Computed values

Compound & Space group & System & Method & Remark & Result \\
\hline
orthorhombic PTO & Amm2 & - & LDA & - & harmonic mean of the directional hole effective masses 0.445 m_e \\
C6Br4F8N2O6 & P-1 & - & r2SCAN+D3(BJ) & doubtful & harmonic mean of the directional hole effective masses 3.746 m_e \\
hexagonal Li$_{6}$AsBi & P-6m2 & - & WC & doubtful: the gap is so narrow that the bands may be inverted & harmonic mean of the directional hole effective masses 0.259 m_e \\
orthorhombic InMoO$_{4}$ & Cmmm & - & BEEF-vdW & - & harmonic mean of the directional hole effective masses 1.538 m_e; largest atomic spin magnetic moment 0.904 μ_B \\
cubic AlLiCs$_{2}$H$_{6}$ & Fm-3m & with the lattice vectors of Rb$_{2}$LiAlH$_{6}$ & LAK & - & harmonic mean of the directional hole effective masses 0.854 m_e; median of the optical transition energies 8.196 eV \\
trigonal ordered Hg$_{0.375}$Mg$_{0.625}$S$_{0.875}$Se$_{0.125}$ & P3m1 & ε$_{biax}$ = +1% in the (0001) plane & rSCAN & - & harmonic mean of the directional hole effective masses 0.444 m_e \\
monoclinic In$_{2}$SrBa$_{2}$As$_{4}$ & C2/m & - & r²SCAN & - & harmonic mean of the directional hole effective masses 0.613 m_e \\
tetragonal MnMgBaO$_{4}$ & I4mm & - & r²SCAN & doubtful & harmonic mean of the directional hole effective masses 1.424 m_e \\
orthorhombic Rb$_{2}$KCs$_{3}$O$_{6}$ & Imm2 & - & r²SCAN & - & harmonic mean of the directional hole effective masses 2.121 m_e \\
tetragonal AgBa$_{2}$SbO$_{6}$ & I4/m & +1.2% strain applied along the [001] axis & HLE17 & - & harmonic mean of the directional hole effective masses 3.078 m_e \\
orthorhombic ordered Mg$_{0.25}$Cd$_{0.25}$Zn$_{0.25}$Hg$_{0.25}$Te & Pmm2 & - & r²SCAN & - & harmonic mean of the directional hole effective masses 0.250 m_e; Voigt–Reuss–Hill shear modulus 15.88 GPa; VRH Young's modulus 42.28 GPa; ν$_{VRH}$ 0.331; speed of sound (longitudinal, polycrystalline) 3.314 km/s \\
tetragonal La$_{2}$GdO$_{4}$Cl & P4/mmm & - & GGA-PBEsol & - & harmonic mean of the directional hole effective masses 1.512 m_e; C$_{11}$ 155.4 GPa; C$_{12}$ 56.66 GPa; C$_{13}$ 19.99 GPa; C$_{33}$ 72.72 GPa; C$_{44}$ -3.40 GPa \\
tetragonal tungsten(VI) oxytetrabromide & I4 & -2.25% biaxial strain parallel to (001), zero out-of-plane strain & r2SCAN+rVV10 & - & harmonic mean of the directional hole effective masses 0.724 m_e; elastic strain energy 3.479 meV atom⁻¹; mean in-plane normal stress in the tension-positive convention -0.952 GPa \\
triclinic C$_{16}$H$_{11}$ClO & P1 & +1.5% strain applied along the [010] axis & r2SCAN+rVV10 & - & harmonic mean of the directional hole effective masses 2.682 m_e; elastic strain energy 0.054 meV atom⁻¹; tension-positive uniaxial stress 0.125 GPa \\
trigonal ordered Ga$_{0.625}$Al$_{0.375}$Te$_{0.375}$Se$_{0.625}$ & P3m1 & applied [11-20]–[1-100] shear of +2.4% & rev-vdW-DF2 & - & harmonic mean of the directional hole effective masses 0.273 m_e; elastic strain energy 1.470 meV atom⁻¹; shear stress 0.726 GPa \\
rhombohedral alane & R-3c & at a pressure of 20 GPa & WC & - & harmonic mean of the directional hole effective masses 0.595 m_e \\
Na2MoOCl5 & I4mm & - & r²SCAN & - & harmonic mean of the directional hole effective masses 2.037 m_e; largest atomic spin magnetic moment 0.897 μ_B \\
triclinic C$_{12}$H$_{14}$N$_{4}$O$_{6}$Hg & P-1 & - & HSE06+D3(BJ) & doubtful & harmonic mean of the directional hole effective masses 3.122 m_e \\
CsCrSO6 & P312 & - & r²SCAN & doubtful & harmonic mean of the directional hole effective masses 1.538 m_e \\
triclinic C$_{12}$H$_{16}$NiO$_{2}$S$_{8}$ & P-1 & at a pressure of 4 GPa & r²SCAN & - & harmonic mean of the directional hole effective masses 1.193 m_e \\
orthorhombic SnK$_{2}$As$_{2}$ & Ibam & -1.6% strain applied along the [010] axis & GGA-PBEsol & - & harmonic mean of the directional hole effective masses 1.188 m_e; elastic strain energy 0.662 meV atom⁻¹; tension-positive uniaxial stress -0.394 GPa \\
monoclinic C$_{10}$H$_{4}$Br$_{2}$N$_{4}$S$_{4}$ & P2$_{1}$/c & - & TASK & - & harmonic mean of the directional hole effective masses 1.325 m_e \\
2H-CuYO$_{2}$ & P6$_{3}$/mmc & -4.5% biaxial strain parallel to (0001), zero out-of-plane strain & LDA & doubtful & harmonic mean of the directional hole effective masses 1.633 m_e \\
orthorhombic CdInTlGeS$_{4}$ & I222 & - & LDA & - & harmonic mean of the directional hole effective masses 0.670 m_e \\
trigonal SnAl$_{2}$CaO$_{6}$ & P-3m1 & - & r2SCAN+D3(BJ) & - & harmonic mean of the directional hole effective masses 1.445 m_e; Voigt–Reuss–Hill shear modulus 66.90 GPa; VRH Young's modulus 178.4 GPa; C$_{11}$ 236.0 GPa; C$_{12}$ 115.1 GPa \\
Mg5TeSe4 & Immm & +2% biaxial strain in the (100) plane & vdW-DF & - & harmonic mean of the directional hole effective masses 0.380 m_e \\
cubic PdRb$_{2}$H$_{6}$ & Fm-3m & ε$_{biax}$ = +1% in the (001) plane & vdW-DF-C09 & doubtful & harmonic mean of the directional hole effective masses 2.696 m_e \\
CS2 & Cmce & - & rVV10 & doubtful & harmonic mean of the directional hole effective masses 1.036 m_e \\
orthorhombic scandium niobate & Cmmm & +1.6% [100] uniaxial strain, lateral dimensions fixed & LDA & - & harmonic mean of the directional hole effective masses 2.014 m_e; elastic strain energy 4.542 meV atom⁻¹; tension-positive uniaxial stress 7.702 GPa \\
Cs2CrF5 & P4/mmm & - & r²SCAN & doubtful & harmonic mean of the directional hole effective masses 7.684 m_e \\
trigonal Gd$_{2}$CN$_{2}$O$_{2}$ & P-3m1 & +1.5% biaxial strain parallel to (0001), zero out-of-plane strain & MS1 & - & harmonic mean of the directional hole effective masses 2.675 m_e; largest atomic spin magnetic moment 6.823 μ_B \\
triclinic C$_{7}$H$_{6}$FN$_{3}$O$_{4}$S$_{2}$ & P1 & - & LDA & doubtful & harmonic mean of the directional hole effective masses 5.289 m_e \\